Computed values

An In atom occupying an Ag lattice site in B11 TiAg (In doping level: 25%) was studied in LAK, where its density of states within about 0.4 eV of the Fermi level equals 0.572 states/eV per atom. Within LDA, an I atom occupying a Se lattice site (site 1 of 3) in trigonal HfPtSSe3 (P3m1, trigonal) (1 out of 12) is found to have a density of states within about 0.4 eV of the Fermi level of 0.227 states/eV per atom. TiTaNb2N4 (P3m1) (under +1.5% of biaxial strain in the (0001) plane) was studied in PBE, where its density of states within about 0.4 eV of the Fermi level equals 0.315 states/eV per atom. trigonal Ge5C (P3m1, trigonal) was studied in PBEsol, where its density of states within about 0.4 eV of the Fermi level equals 0.132 states/eV per atom. Zr substituting for Sc in ScOs2 (P63/mmc) (8.33% Zr) was studied in r2SCAN, where its density of states within about 0.4 eV of the Fermi level equals 0.855 states/eV per atom. Within PBE, Zn substituting for Si (next to 1 Mo, 5 Si and 4 W) in W2MoSi6 (Immm) (1 in 18) (remark: doubtful) is found to have a density of states within about 0.4 eV of the Fermi level of 0.226 states/eV per atom. A Bi atom occupying a W lattice site in hexagonal Ta3WN4 (P-6m2, hexagonal) (1 out of 4) was studied in PBE, where its density of states within about 0.4 eV of the Fermi level equals 0.135 states/eV per atom. Pr2SnGe2 (P4/mbm) was studied in r2SCAN (remark: doubtful), where its density of states within about 0.4 eV of the Fermi level equals 1.245 states/eV per atom. Within r2SCAN, a Cl atom occupying a Se lattice site (next to 3 Nb) in hexagonal NbWSe4 (P-6m2, hexagonal) (1 out of 16) is found to have a density of states within about 0.4 eV of the Fermi level of 0.290 states/eV per atom. A Zn atom occupying a Si lattice site in rhombohedral Zr3Mo3Si2 (R32, rhombohedral) (biaxially strained by -2% in the (0001) plane ({111} in cubic notation), 25% replaced by zinc) was studied in r2SCAN, where its density of states within about 0.4 eV of the Fermi level equals 0.908 states/eV per atom. A Cl atom occupying a Se lattice site (site 2 of 2) in trigonal Ti2VS4Se2 (P3m1, trigonal) (1 out of 8) was studied in r²SCAN+D3(BJ), where its density of states within about 0.4 eV of the Fermi level equals 0.352 states/eV per atom, its spin polarisation near the Fermi level equals 39.44 %, its net spin moment of the cell equals 4.431 μB and its largest spin moment on one atom equals 1.190 μB. monoclinic WMoS2Te2 (Pm, monoclinic) was studied in vdW-DF (remark: doubtful: it relaxed to a cell whose proportions differ from the given one's by over 8%), where its density of states within about 0.4 eV of the Fermi level equals 0.328 states/eV per atom. An Ag atom occupying a Ni lattice site in trigonal PtNi2 (P-3m1, trigonal) (biaxially strained by -3% in the (0001) plane ({111} in cubic notation), 25% replaced by silver) was studied in PBE, where its density of states within about 0.4 eV of the Fermi level equals 1.174 states/eV per atom, its spin polarisation near the Fermi level equals -56.39 %, its net spin moment of the cell equals 2.305 μB and its largest spin moment on one atom equals 0.784 μB. A neutral vacant Ru site (next to 8 Al, 3 Cu and 3 Ru) in orthorhombic RuCuAl2 (Amm2, orthorhombic) (24-atom simulation cell) was studied in PBEsol, where its density of states within about 0.4 eV of the Fermi level equals 0.353 states/eV per atom. SnSi3C2Ge2 (P3m1) was studied in PBE+D3, where its density of states within about 0.4 eV of the Fermi level equals 0.119 states/eV per atom. Within r²SCAN+rVV10, a neutral Ge vacancy (site 5 of 6) in SnGe3 (P3m1) (32-atom cell) (remark: doubtful: a label or description may not fit the structure that was computed) is found to have a density of states within about 0.4 eV of the Fermi level of 0.215 states/eV per atom. Within LDA, Y2ZnCu (Fm-3m) is found to have a density of states within about 0.4 eV of the Fermi level of 0.874 states/eV per atom. Within LDA, a neutral vacant S site (site 1 of 3) in trigonal NbMo2S3Se3 (P3m1, trigonal) (36-atom simulation cell) is found to have a density of states within about 0.4 eV of the Fermi level of 0.254 states/eV per atom. A Sb atom occupying a Nb lattice site (next to 4 S and 2 Se) in orthorhombic NbWSSe3 (Pmm2, orthorhombic) (1 out of 4) was studied in r²SCAN+rVV10 (remark: doubtful: the cells may differ in a second way, such as a distortion that only some of them made, so their differences needn't come from the stated change), where its density of states within about 0.4 eV of the Fermi level equals 0.347 states/eV per atom. An I atom occupying a Se lattice site (next to 3 Pt) in trigonal TaPtSe4 (P-3m1, trigonal) (1 out of 16) was studied in r2SCAN, where its density of states within about 0.4 eV of the Fermi level equals 0.421 states/eV per atom. Within MS2, a neutral Be-on-Ni antisite in Be4NiSi (F-43m) (24-atom cell) is found to have a density of states within about 0.4 eV of the Fermi level of 0.227 states/eV per atom. Pt3PdSi4 (Pm) (under +1% of biaxial strain in the (010) plane (on the ordered crystal's own axes)) was studied in PBE, where its density of states within about 0.4 eV of the Fermi level equals 0.250 states/eV per atom. MoAl5 (P-1) was studied in r2SCAN, where its density of states within about 0.4 eV of the Fermi level equals 0.231 states/eV per atom. Sb substituting for C in SnCSi6 (R3m) (1 in 4) was studied in PBE, where its density of states within about 0.4 eV of the Fermi level equals 0.127 states/eV per atom.